Simulation summary

- third transition state in the aqueous cleavage of the Ge-F bond of Ge(OH)3-F by water, 3 further explicit waters, in pure water, associative path; at this point: Ge-F breaks: ωB97M-V/SMD//B3LYP-D4 Wiberg bond order between the central Ge and the leaving F 0.12, IAO partial charge of the central Ge 1.78 e, q_IAO(leaving F) -0.62 e